Calculated properties

When an AbbA BccB-stacked parallel GaSe bilayer (under a vertical pressure of 8 GPa, sites lettered from the bottom, anions in capitals) is calculated with HSE06 on r²SCAN+rVV10 geometries (remark: not checked against measurements), the interlayer electrostatic potential difference (top minus bottom, averaged over each layer's atoms) is -53.2 mV.